{"formula": "α-cristobalite SiO2(101) slab terminated by 2.4 OSiMe3 per nm² and 2.4 OH per nm²", "case": "one impact of a neutral 25 eV Ar atom, incident along the normal, on a line that passes 1.79 Å from H 0.4 Å above the top and 1.19 Å from H 0.1 Å below the top, slab at 0 K, at the moment of the greatest force on the projectile", "xc": "r²SCAN molecular dynamics", "remark": "one trajectory, not a mean", "force on the incident particle [eV/Å]": 25.9, "distance r from the incident particle to the nearest Si atom [Å]": 1.72, "signed depth of the projectile from the uppermost host atom (positive downward) [Å]": 2.79}
{"formula": "AlN(0001) terminated by NH2 on 75 % and NH3 on 25 % of the top-layer Al atoms", "case": "one impact of a neutral 50 eV Ar atom, incident along the normal, on a line that passes 0.88 Å from H 0.5 Å above the top and 0.77 Å from H 0.3 Å above the top, slab at 0 K, at the moment of the greatest force on the projectile", "xc": "r²SCAN molecular dynamics", "remark": "one trajectory, not a mean", "force on the incident particle [eV/Å]": 34.7, "distance r from the incident particle to the nearest N atom [Å]": 1.55, "signed depth of the projectile from the uppermost host atom (positive downward) [Å]": -1.33, "kinetic energy E_kin of the bombarding particle [eV]": 31.21}